Calculated properties

rev-vdW-DF2 predicts that Ni(iPr-amd)2 adsorbed on Ni/Si-terminated NiSi(111) precovered with 3.9 CH3 per nm² (1.54 nm² cell, iPr-amd: N,N'-diisopropylacetamidinate) (remark: an adsorbed state may be short-lived) has a Bader charge on the adsorbate (net) of 0.15 e, a change in surface work function after adsorption of -0.40 eV and a top harmonic vibrational frequency of the adsorbed species of 3081 1/cm.

rev-vdW-DF2 gives CH2CH2C(O)CHCCCH adsorbed on Ir(100) a Bader charge on the adsorbate (net) of -0.89 e, an adsorption-induced work function change at a coverage of one adsorbate per 1.19 nm² of -0.86 eV and a top harmonic vibrational frequency of the adsorbed species of 3059 1/cm.